crystal, space group, functional, hyperbolic bandwidth [eV], average interband contribution to Im(ε) in the 800–2500 nm range
SrPt3Ga4, P4/mmm, r2SCAN, 0.00, 40
orthorhombic ZnTa5, "Cmmm, orthorhombic", r2SCAN, 0.00, 45
tetragonal Ni2La2Ca, "P4/mbm, tetragonal", r2SCAN, 0.00, 39
rhombohedral ScYAsSe, "R3m, rhombohedral", r2SCAN, 0.45, 6.7
Zr6Sn2P, P-62m, r2SCAN, 0.00, 38
monoclinic Pd8SbP2, "C2/m, monoclinic", r2SCAN, 0.00, 36
tetragonal AgHfMgSc, "P4mm, tetragonal", r2SCAN, 0.00, 37
tetragonal ZnSr2Na2, "I4/mmm, tetragonal", r2SCAN, 0.00, 33
tetragonal Sn4Rh3MgLa2, "P-4m2, tetragonal", r2SCAN, 0.00, 31
orthorhombic AlNi2ScY, "Imm2, orthorhombic", r2SCAN, 0.00, 34
tetragonal Cu4MgY5, "P4/mmm, tetragonal", r2SCAN, 0.00, 32
tetragonal Ir2HfMg, "P4/mmm, tetragonal", r2SCAN, 0.00, 37
tetragonal RhRuMn2, "P4/mmm, tetragonal", r2SCAN, 0.00, 57
tetragonal Zn3NiLa2Ge4, "P-4m2, tetragonal", r2SCAN, 0.00, 35
tetragonal Ru4MoSc3, "P4/mmm, tetragonal", r2SCAN, 0.00, 31
tetragonal Al4Pt3RuLa2, "P-4m2, tetragonal", r2SCAN, 0.00, 36
Er3Pt4, R-3, r2SCAN, 0.00, 44
orthorhombic InAu2Mg8, "Imm2, orthorhombic", r2SCAN, 0.00, 43
hexagonal Ga6Rh4Y, "P-6m2, hexagonal", r2SCAN, 0.00, 50
Sr2Au4Ga3Sn, P-4m2, r2SCAN, 0.00, 37
tetragonal Sn2MgSc, "I4/mmm, tetragonal", r2SCAN, 0.00, 39
orthorhombic BiSb3, "Pmm2, orthorhombic", r²SCAN+rVV10, 0.19, 72
tetragonal Sn3AgBa, "I4mm, tetragonal", r2SCAN, 0.00, 32
orthorhombic AgPdBa3, "Cmcm, orthorhombic", r2SCAN, 0.00, 25